We ran vdW-DF2 on tBuOH adsorbed on bare Ru(0001) (undissociated, 0.99 molecules/nm²) and found that its min. d(O–Ru), adsorbate O to surface Ru is 2.39 angstrom.
When methyl alcohol adsorbed on a bare (110)-oriented RuO<sub>2</sub> substrate (undissociated, 0.85 molecules/nm²) is calculated with rev-vdW-DF2, the min. d(O–Ru), adsorbate O to surface Ru is 2.14 angstrom.